DFT results

1. GaCu4Pd7 (space group P-3m1): r2SCAN meta-GGA lattice constant a 4.267 Å, lattice constant c 10.45 Å
2. PbLa2SnO6 (space group R3): WC (remark: doubtful: it includes the strain energy of another functional's geometry) formation energy -2.45 eV per atom
3. AuPt2Sr6 (space group P-31m), (11-20) face, 3.7 Å film: r2SCAN meta-GGA work function 2.61 eV
4. Mn3Ge (space group Pm-3m), (3 1 1) face, 5.4 Å film: r2SCAN meta-GGA density of states within about 0.2 eV of the Fermi level 0.621 states/eV per atom, spin polarisation near the Fermi level -17.80 %, largest spin moment on one atom 4.255 μB
5. NiTi3 (space group Pm-3n), Zn substitutional on Ni, 1 in 8: r2SCAN meta-GGA lattice constant a 4.932 Å, mean distance from the doped site to its 12 nearest neighbours 2.802 Å, change in volume per atom 0.928 %
6. AlWTi2 (space group P4/mmm), (1 1 0) face, 6.8 Å film: r²SCAN+rVV10 surface energy 2.66 J/m²
7. Co4Pd3Pt3Ni2 (space group P1): EAM (force field) transverse speed of sound in a polycrystal 2.155 km/s, elastic Debye temperature 307.9 K
8. LuLaO2 (space group R-3m): r2SCAN meta-GGA lattice constant a 3.396 Å, lattice constant c 18.08 Å, density 9.543 g/cm³, mean distance to the nearest neighbour 2.376 Å, shortest distance between two atoms 2.262 Å
9. Pd3Ca2Sb2 (space group C2/m), (1 0 0) face, 14.9 Å film: HISS calculated band gap 0.00 eV
10. CaZrP (space group P4/nmm), (100) surface, 10.2 Å film: r2SCAN meta-GGA density of states within about 0.2 eV of the Fermi level 0.563 states/eV per atom
11. WCoCaBaO6 (space group F-43m): r2SCAN meta-GGA formation energy -2.55 eV per atom
12. AlRu2Mo, slab cut parallel to the (110) plane, about 8 Å thick: DFT (PBEsol) work function 4.85 eV